Calculated properties

the third transition state in the aqueous cleavage of the Hf-O bond of Hf(OH)3-OTi(OH)3 (a cluster model of doped or mixed HfO2) by H2O2 (keeping its O-O bond), 3 further explicit waters, etchant at 1 mol/L, a path on which the metal first binds the new group; at this point: Hf-O breaks | B3LYP-D4/C-PCM | Hf-O distance (bond to the leaving group) 3.251 Å | magnitude of the imaginary frequency 104 cm-1
fourth transition state in the aqueous cleavage of the Hf-O bond of Hf(OH)3-OHf(OH)3 (a cluster model of HfO2) by HF2⁻, 3 further explicit waters, etchant at 1 mol/L, a path on which the metal first binds the new group; at this point: Hf-O breaks | B3LYP-D4/C-PCM | Hf-O distance (bond to the leaving group) 3.124 Å | magnitude of the imaginary frequency 91 cm-1